wurtzite GaN, Co atom occupying a Ga lattice site, charge -1, spin 3/2, about C3v symmetry, nucleus: Ga with 4 N at 1.95 to 1.97 Å, 5.17 Å from the atom with the most spin by PBEsol on HSE06 geometries -> quadrupole coupling eQVzz/h of ⁶⁹Ga 5.47 MHz, net spin on the atom (in its Voronoi cell) 0.001 electrons